Simulation summary

## cleavage of the Si–O bond by aqueous OH⁻ in the Si(OH)2F-OSiH3 cluster model of SiO2, 4 additional explicit H₂O, etchant at 1 mol L⁻¹, associative reaction path
ωB97M-V/SMD//B3LYP-D4 results
remark: this method missed its lab check
Eel(reactant complex) − Eel(separated reactants): -102.9 kJ/mol
E_elec rel. to isolated reactants (TS1, Si-O formation, 2 × H transfer): -48.4 kJ/mol
electronic energy of the intermediate adduct with respect to the isolated reactants: -114.4 kJ/mol
Eel(TS2, Si–O cleavage) − Eel(separated reactants): -70.1 kJ/mol
electronic energy of the product complex relative to the isolated reactants: -95.0 kJ/mol